crystal  symmetry  system  method  remark  result
Ba2Ag2HfSe5  C2/m  holes  r2SCAN with spin–orbit coupling  The undoped crystal's own electrons and holes change the coefficient by 10 μV/K or more up to 10¹⁸ per cm³ at 600 K and up to 10¹⁹ at 900 K, and the second set's often at heavier doping and lower temperature too. Those values, of which some even have their sign reversed, hang on the gap, and on giving electrons and holes the same relaxation time. r2SCAN usually makes a gap too narrow. HSE06 gives these bands a gap of 0.85 eV  maximum PF/τ at 300 K 3.1 ×10¹⁰ W/(m K² s); maximum PF/τ at 600 K 8.2 ×10¹⁰ W/(m K² s); maximum PF/τ at 900 K 15 ×10¹⁰ W/(m K² s)
alpha-P$_{3}$N$_{5}$  C2/c  T = 600 K  DFT (r2SCAN)  -  lattice contribution to the thermal conductivity 4.7 W/m·K; lattice thermal conductivity without isotope scattering 4.7 W/m·K; κ$_{ph}$ with boundary scattering for 100 nm grains 4.3 W/m·K; phononic thermal diffusivity 1.7 mm²/s; isochoric heat capacity per unit volume 2.69 MJ/(m³ K); heat-capacity-weighted anharmonic phonon linewidth as a percentage of frequency 3.7
Sr7H12Br2  P-6  -  DFT (r2SCAN)  signs depend on the cell's orientation  frequency-doubling coefficient d$_{11}$ 0.53 pm/V; frequency-doubling coefficient d$_{22}$ 0.44 pm/V
spinel CdRh$_{2}$O$_{4}$  -  -  DFT (r2SCAN)  -  total (electronic + ionic) dielectric constant 11.1